DFT results

LDA gives a sheet of CuGaI4 in C2/m (1 layer) a calculated VBM–CBM gap of 0.00 eV.

PBEsol predicts that the (11-20) surface of rhombohedral Al2O3 in R-3 (slab thickness = 4.8 Å) has a calculated VBM–CBM gap of 3.52 eV. When bulk Al2O3 (α, R-3c) is measured, the band gap is 8.7 eV (single crystal).